{"compound": "Al2CuRu2", "space_group": "No. 107", "method": "r²SCAN+rVV10", "remark": "doubtful: it includes the strain energy of another functional's geometry", "E_f [eV per atom]": -0.38}
{"compound": "Mg4Hg2S2Te3Se", "space_group": "No. 8", "method": "PET-OMAD-S (machine-learned potential)", "E_f [eV per atom]": -0.76}
{"compound": "PbInPt10", "space_group": "No. 47", "method": "SOGGA", "remark": "doubtful: it includes the strain energy of another functional's geometry", "E_f [eV per atom]": -0.11}
{"compound": "zirconium(IV) selenide", "space_group": "No. 166", "method": "rev-vdW-DF2", "atomic volume [A^3/atom]": 25.6}
{"compound": "ordered Sr0.5Ca0.5O", "space_group": "No. 166", "system": "(1,1) superlattice", "method": "AM05", "calculated energy gap [eV]": 3.34}
{"compound": "AlRu2Nb", "space_group": "No. 123", "method": "PET-OMat-S (machine-learned potential)", "C44 [GPa]": 113.2, "Poisson's ratio from the Hill-averaged bulk and shear moduli": 0.288, "longitudinal sound speed in the polycrystalline material [km s⁻¹]": 6.383, "transverse acoustic velocity vT in polycrystalline form [km s⁻¹]": 3.482, "θD^el [K]": 470.1}
{"compound": "ordered Hf0.5Ti0.5In0.5Al0.25Ga0.25", "space_group": "No. 25", "system": "(1,1) superlattice", "method": "DFT (LDA)", "remark": "doubtful: it includes the strain energy of another functional's geometry", "E_f [eV per atom]": -0.34}
{"compound": "Ag4Y2AlLa", "space_group": "No. 129", "system": "(2,2) superlattice", "method": "DFT-r2SCAN", "E_f [eV per atom]": -0.27}
{"compound": "Mn2TaB", "space_group": "No. 63", "method": "DFT-PBEsol", "atomic volume [A^3/atom]": 10.7}
{"compound": "ordered RhSn0.5Si0.5S", "space_group": "No. 4", "system": "(2,2) superlattice", "method": "SOGGA11", "remark": "doubtful: so small a gap may close between the k-points", "calculated energy gap [eV]": 0.02}
{"compound": "PtPdV", "space_group": "No. 59", "system": "(2,2) superlattice", "method": "DFT-PBEsol", "bulk modulus B0 [GPa]": 249}
{"compound": "MgAuB4", "space_group": "P6/mmm", "system": "2 + 2 superlattice", "method": "DFT-PBEsol", "atomic volume [A^3/atom]": 9.9}
{"compound": "ordered GaTe0.5Se0.5", "system": "2D sheet, bilayer, 180° twist, Se above a hollow site", "method": "r²SCAN+D3(BJ)", "remark": "doubtful", "ionization potential [eV]": 5.04}
{"compound": "Pb2Co3Ba", "space_group": "No. 191", "method": "PET-OMat-S (machine-learned potential)", "atomic volume [A^3/atom]": 21.0}
{"compound": "GaTaNb", "space_group": "No. 194", "method": "SevenNet-0 (machine-learned potential)", "atomic volume [A^3/atom]": 17.2}
{"compound": "Sn2GaY2", "space_group": "No. 71", "method": "DFT-HSE06", "remark": "doubtful: it includes the strain energy of another functional's geometry", "E_f [eV per atom]": -0.69}